rev-vdW-DF2 gives the hydrogen-transfer step HCOOH* + Me-amd* → HCOO* + HMe-amd* over Ir(111) (HMe-amd: N,N'-dimethylacetamidine, Me-amd: N,N'-dimethylacetamidinate) a length of the breaking O-H bond in the transition state of 1.12 Å, a length of the forming N-H bond in the transition state of 1.42 Å, an abs(ν_imag) at the TS, rigid slab of 316 cm^-1, a net Bader charge of the adsorbate at the transition state of -0.24 e and a zero-point vibrational energy correction to the forward reaction barrier of -0.06 eV.
rev-vdW-DF2 gives the reaction Me-amd* + H2O2* → HMe-amd* + OOH* on Rh(111) (HMe-amd: N,N'-dimethylacetamidine, Me-amd: N,N'-dimethylacetamidinate) (remark: further bonds break past the saddle) a length of the breaking O-H bond in the transition state of 1.21 Å, a length of the forming N-H bond in the transition state of 1.30 Å, an abs(ν_imag) at the TS, rigid slab of 803 cm^-1, a net Bader charge of the adsorbate at the transition state of -0.31 e and a zero-point vibrational energy correction to the forward reaction barrier of -0.09 eV.
rev-vdW-DF2 predicts that H2O* + Br* → HBr* + OH* on Mo(321) has a length of the breaking O-H bond in the transition state of 1.73 Å, a length of the forming H-Br bond in the transition state of 1.52 Å, an abs(ν_imag) at the TS, rigid slab of 72 cm^-1, a net Bader charge of the adsorbate at the transition state of -0.63 e and a zero-point vibrational energy correction to the forward reaction barrier of -0.12 eV.
rev-vdW-DF2 predicts that the loss of one H atom from adsorbed CCOH to the Ru(10-11) surface, leaving CCO* and H* has a length of the breaking O-H bond in the transition state of 1.35 Å, an abs(ν_imag) at the TS, rigid slab of 1516 cm^-1, a net Bader charge of the adsorbate at the transition state of -0.79 e and a zero-point vibrational energy correction to the forward reaction barrier of -0.22 eV.